Computed values

Sr4As2N (I4/mmm)
functional: r2SCAN+rVV10
hyperbolic spectral bandwidth Δ(ħω): 0.00 eV
interband ε$_2$ averaged over 800–2500 nm: 5.0